Calculated properties

## Nb2WAu2 (space group I4/mmm)
optB88-vdW results
density of states within about 0.2 eV of the Fermi level: 0.563 states/eV per atom

## PdTe$_{2}$ (space group P$\bar{3}$m1, #164), -2.25% axial strain in the [0001] direction
DFT-LDA results
remark: without LO-TO splitting
highest zone-center phonon: 189 cm-1